First-principles data

interstitial H near the interface of amorphous SiO2 on amorphous InGaZnO4 (model 2) (0.8 Å into the amorphous InGaZnO4 from interface 2, bonded to 1 O at charge +1, bonded to 1 Ga + 1 In at charge -1) was studied in HSE06 (remark: one site in one model; shallow levels aren't counted), where its stable charge q between the valence and conduction band edges of a-InGaZnO4 equals 1 e.